{"formula": "monoclinic Ba3Ca2O5", "sg": "C2/m, #12", "xc": "DFT (r2SCAN)", "formation energy per atom [eV/atom]": -2.90}
{"formula": "triclinic Ag2Zn3SiAs4", "sg": "P-1, #2", "xc": "r²SCAN+rVV10", "formation energy per atom [eV/atom]": -0.11}
{"formula": "monoclinic In2Al3N5", "sg": "C2, #5", "xc": "DFT (r2SCAN)", "formation energy per atom [eV/atom]": -0.97}
{"formula": "trigonal YCu5O4", "sg": "P-3m1, #164", "xc": "DFT (r2SCAN)", "formation energy per atom [eV/atom]": -1.02}
{"formula": "triclinic Co3Si4O10F2", "sg": "P-1, #2", "xc": "r²SCAN+U+rVV10", "formation energy per atom [eV/atom]": -2.60}
{"formula": "tetragonal ScMn2Al", "sg": "I4/mmm, #139", "xc": "DFT (r2SCAN)", "formation energy per atom [eV/atom]": -0.22}
{"formula": "orthorhombic Cr6C", "sg": "Pmmm, #47", "xc": "DFT (r2SCAN)", "formation energy per atom [eV/atom]": 0.23}
{"formula": "trigonal Ag3RhHfO5", "sg": "P31m, #157", "xc": "DFT (r2SCAN)", "formation energy per atom [eV/atom]": -1.43}